First-principles data

* monoclinic Na2ScPSe2S2 in #10: r2SCAN computed band gap 1.02 eV
* GeBi2Sb2Te7 in P-3m1: HSE06@PBE computed band gap 0.52 eV